{"compound": "Ti2WRu6Al3", "space_group": "P-3m1", "system": "Hf_Ti, substitution level 1/6", "method": "PET-OMat-S (machine-learned potential)", "energy of substitution [eV]": 0.1}
{"compound": "La2TiIr3Si4", "space_group": "C222", "system": "In substituting for Si (site 2 of 3), 1 in 12", "method": "DFT-HSE06", "energy of substitution [eV]": 1.8}